First-principles data

formula & space group & functional & K0 [GPa] \\
\hline
Sc2SbTe & P4/mmm & r2SCAN meta-GGA & 69 \\
Ba2Pt2ZnCd & C2/m & PET-MAD-S 1.6 (machine-learned potential) & 53 \\
LuYTl2Te3S & Pm, monoclinic & DFT (PBEsol) & 34 \\
YRu & Pm-3m, cubic & rev-vdW-DF2 & 120 \\
Ga3PAsSb & Cm, monoclinic & SevenNet-0 (machine-learned potential) & 52 \\
Zr6C2N & P-31m, trigonal & MACE-MPA-0 (machine-learned potential) & 127 \\
RbLi2Bi & Fm-3m & DFT-LDA & 25 \\
Cd2SiGeN4 & I-4, tetragonal & MACE-MPA-0+D3(BJ) (machine-learned potential) & 159 \\
Cs3NaS & Pm-3m & DFT (PBEsol) & 8 \\
BaSrGe4P4 & P2/m, monoclinic & rVV10 & 44 \\
SnSi5 & Imm2, orthorhombic & r2SCAN meta-GGA & 85 \\
TaW2Ru & F-43m & PET-OMAD-S (machine-learned potential) & 274 \\
YNi2Ga2C & P4/mmm, tetragonal & DFT (PBEsol) & 154 \\
NbV2B6 & P6/mmm & PET-OMAD-S (machine-learned potential) & 254 \\
ScInAl2N4 & C2/m, monoclinic & DFT (PBEsol) & 223 \\
InAg6Al & P-6m2, hexagonal & DFT (PBEsol) & 112 \\